Calculated properties

Calculations on Mg2Hg2ZnTe5 (I-4m2) (biaxially strained by +1% in the (001) plane) with r2SCAN yield a CBM effective mass of 0.10 m0.
Calculations on NaAgI6 (P-1) with r2SCAN yield a CBM effective mass of 1.21 m0.
Calculations on an atomically thin sheet of ordered SnSe0.75Te0.25 (same cell size and shape as Ge4Se3Te) with HSEsol (remark: doubtful: the cells may differ in a second way, such as a distortion that only some of them made, so their differences needn't come from the stated change) yield a CBM effective mass of 0.42 m0.
With r2SCAN, we obtain for ordered In0.4Al0.6P (R3m) ((10-10) plane strained biaxially by +1.5%, remaining dimensions unchanged) a CBM effective mass of 0.37 m0.
With PBEsol, we obtain for delafossite YCuO2 (R-3m) a CBM effective mass of 0.64 m0.
With PBEsol, we obtain for CdAuF5 (P-1) (biaxially strained by -1.5% in the (001) plane) a CBM effective mass of 3.41 m0.
Calculations on FeSbSe (P2_1/c) (biaxially strained by -1.2% in the (001) plane) with PBEsol (remark: doubtful) yield a CBM effective mass of 0.76 m0.
With vdW-DF-C09, we obtain for LuTaO4 (I4_1/amd) a CBM effective mass of 0.51 m0.
With vdW-DF3-opt2, we obtain for BaSrHfS4 (Cmmm) (biaxially strained by -0.5% in the (001) plane) (remark: doubtful) a CBM effective mass of 0.25 m0.
With TASK, we obtain for Pb3Cl2Br4 (P-3m1) a CBM effective mass of 0.75 m0.
Calculations on Sr2NiWO6 (I4/m) (+2% uniaxial strain along [001], other dimensions held) with mBJ (remark: doubtful) yield a CBM effective mass of 1.97 m0.
With GLLB-SC, we obtain for PbCdS2 (P3m1) (same cell size and shape as PbCdSe2) (remark: doubtful: a control may not isolate what it is meant to, or may not be quite as described) a CBM effective mass of 0.37 m0.
Calculations on BaAl2ZrO6 (P21/c) (at 2.5 GPa) with r²SCAN+rVV10 (remark: doubtful) yield a CBM effective mass of 0.92 m0.
With r2SCAN, we obtain for LaInHgS3 (Cmcm) (+0.5% [100] uniaxial strain) a CBM effective mass of 0.55 m0.
With PBEsol, we obtain for Mg5SnSTeSe4 (Cm) a CBM effective mass of 0.36 m0.
With PBEsol, we obtain for kyanite (Al2SiO5) (biaxially strained by -1.2% in the (100) plane) a CBM effective mass of 0.41 m0.